DFT results

Y(CN2)F [P21/m], F vacancy, in equilibrium with the phases into which the crystal would decompose by r2SCAN with HSE06 band edges → formation energy with Fermi level in mid gap 0.17 eV
4H-SiC [P63mc], Cl on C's site next to a vacancy of C by r2SCAN (remark: Cl_C–v_C(-1) has rearranged away from the named sites) → binding energy (positive if they attract) (Cl_C(0) + v_C(-1) → Cl_C–v_C(-1)) 2.79 eV